{"formula": "SnGeS2Se2", "case": "free-standing 2D crystal", "xc": "PET-MAD-S 1.6 (machine-learned potential)", "E_form [eV atom⁻¹]": -0.30}
{"formula": "Ag5Pb2O6", "sg": "#162", "case": "Sn(Pb) center, 1 in 4", "xc": "r2SCAN", "ΔE_sub [eV]": -2.17}
{"formula": "BaPtSi3", "sg": "#107", "case": "Pt(i)⁰ center, 25-atom cell, from the pure elements", "xc": "PBE", "remark": "doubtful: it includes the strain energy of another functional's geometry", "formation energy E_f [eV]": 1.25}
{"formula": "ScGe(010)", "sg": "#63", "case": "5.1 Å film", "xc": "LDA", "remark": "doubtful: it includes the strain energy of another functional's geometry", "surface energy per unit area [J/m2]": 1.23}
{"formula": "alpha-TiCl3", "case": "free-standing 2D crystal, 1 layer", "xc": "LDA", "workfunction [eV]": 5.37}
{"formula": "SrCd2As2(10-11)", "sg": "#164", "case": "10.2 Å film", "xc": "GLLB-SC", "calculated E_gap [eV]": 1.47}
{"formula": "ZnCdC2O6", "sg": "#148", "case": "Zn(Cd)⁰ center, 40-atom cell, from the pure elements", "xc": "MACE-MPA-0 (machine-learned potential)", "formation energy E_f [eV]": -0.05}
{"formula": "SnSi2GeO8", "sg": "#2", "xc": "MACE-MPA-0 (machine-learned potential)", "E_form [eV atom⁻¹]": -2.22}
{"formula": "ZnTlGaO4(11-20)", "sg": "#160", "case": "6.8 Å film", "xc": "PBE+D3(BJ)", "calculated E_gap [eV]": 0.64}
{"formula": "Sc3In2N5", "sg": "#12", "case": "Pb(In) center, 1 in 6", "xc": "PET-OMat-S (machine-learned potential)", "ΔE_sub [eV]": 2.18}
{"formula": "antifluorite K2Se(111)", "case": "12.9 Å film", "xc": "PBE", "electron affinity χ [eV]": 1.21}
{"formula": "SrCdF4", "sg": "#123", "xc": "HSE06@PBE", "calculated E_gap [eV]": 6.14}
{"formula": "CuP2", "sg": "#14", "case": "V(Cu)⁰ center, 24-atom cell, P-rich", "xc": "PET-OMAD-S+D3(BJ) (machine-learned potential)", "formation energy E_f [eV]": 0.32}
{"formula": "YGa2", "sg": "#191", "xc": "PBEsol", "electronic DOS in a window of about ±0.2 eV centered on the Fermi energy [states/eV per atom]": 0.429, "average Fermi velocity [10⁵ m/s]": 6.264}
{"formula": "TaHgS2", "sg": "R-3m", "case": "(11-20) surface, 9.9 Å film", "xc": "PET-MAD-S 1.6 (machine-learned potential)", "surface energy per unit area [J/m2]": 0.50}
{"formula": "CoNiAl2O6", "sg": "#146", "xc": "PBEsol", "V/N [Å³ per atom]": 8.6}
{"formula": "SiGe3O8", "sg": "#156", "xc": "rigid-ion Morse (force field)", "V/N [Å³ per atom]": 19.8}
{"formula": "Ta2TiMoS8", "sg": "Pmm2", "xc": "rev-vdW-DF2", "electronic DOS in a window of about ±0.4 eV centered on the Fermi energy [states/eV per atom]": 0.622}
{"formula": "2H-AlP", "xc": "PBE", "V/N [Å³ per atom]": 20.9}
{"formula": "pyrite-type CdSe2(001)", "case": "10.1 Å film", "xc": "PBE", "surface energy per unit area [J/m2]": 0.18}
{"formula": "Na2SeO4(010)", "sg": "#70", "case": "10.4 Å film", "xc": "PBE", "surface energy per unit area [J/m2]": 0.32}
{"formula": "LaB6(110)", "sg": "#221", "case": "8.8 Å film", "xc": "r2SCAN", "calculated E_gap [eV]": 0.00}
{"formula": "rock-salt TiC(110)", "case": "7.7 Å film", "xc": "PBE", "electronic DOS in a window of about ±0.2 eV centered on the Fermi energy [states/eV per atom]": 0.431}
{"formula": "MgZn3O4", "sg": "Pm-3m", "xc": "PW91", "mixing enthalpy with respect to Fm-3m MgO and Fm-3m ZnO [meV/atom]": -5.648}
{"formula": "MnBi2Te4", "sg": "#166", "xc": "LAK", "remark": "doubtful: it includes the strain energy of another functional's geometry", "E_form [eV atom⁻¹]": -0.19}
{"formula": "Y2Ni2BiSb", "sg": "R3m", "case": "(11-20) surface, 9.1 Å film", "xc": "r2SCAN", "IP [eV]": 3.58}
{"formula": "Fe2Pt8Co5Ni", "sg": "#121", "xc": "PBE", "E_form [eV atom⁻¹]": -0.08}
{"formula": "ThIrGa", "sg": "#157", "case": "V(Th)⁰ center, 27-atom cell, from the pure elements", "xc": "r2SCAN+D3(BJ)", "formation energy E_f [eV]": 4.64}
{"formula": "Te4Se5", "sg": "P1", "xc": "r2SCAN", "electron effective mass m* [mₑ]": 0.17}
{"formula": "Sn3Si2Ge5", "sg": "#160", "case": "As(Ge) center (site 2 of 5), 6.67% As", "xc": "PBEsol", "lattice parameter a [Å]": 4.195, "lattice constant c [Å]": 50.74, "mean distance between the dopant and its 4 nearest neighbours [Å]": 2.557, "change in average atomic volume [%]": 0.619}
{"formula": "InAlO3", "sg": "#155", "xc": "PBE", "elastic stiffness constant C44 [GPa]": 74.67, "highest phonon frequency at q = 0 for the cell used in the calculation [cm⁻¹]": 649.2, "Hill-averaged Poisson ratio": 0.305, "longitudinal acoustic velocity (polycrystalline average) [km/s]": 7.176, "transverse elastic wave velocity in the polycrystal [km/s]": 3.803, "Θ_D (elastic) [K]": 570.8}
{"formula": "Li2ZrSiO5", "sg": "P4/nmm", "xc": "revTPSS", "m_h* (harmonic average over directions) [mₑ]": 1.506}